(101) surface of α-cristobalite SiO2 with 4.9 Q³ silanols/nm², band of the bend of OH bonded to Si (the lower in wavenumber of 2 such; one mode per cell) at the reacting site after the step O-Ru(C5H5)* + H2O + H2O → O-Ru(OH)* + CpH + H2O (earlier: RuCp2 binds at O-H and loses Cp as CpH), in-plane cell area of 1.6 nm²; r²SCAN+rVV10 (remark: such values missed their lab check in r2SCAN+rVV10; the product may have lower forms); harmonic wavenumber 969 cm-1
β-Si3N4(0001) with NH2 and NH coverages of 6.0 and 6.0 nm⁻², band of the N-H stretch of weakly hydrogen-bonded NH bonded to two Si (the lower in wavenumber of 2 such; one mode per cell) at the reacting site before the step N-HfCl3* + NH3 → N-HfCl2(NH2)* + HCl (earlier: HfCl4 binds at N-H and loses Cl as HCl), in-plane cell area of 1.5 nm²; r²SCAN+rVV10 (remark: such values missed their lab check in r2SCAN+rVV10); harmonic wavenumber 3366 cm-1; harmonic wavenumber with D in place of H 2459 cm-1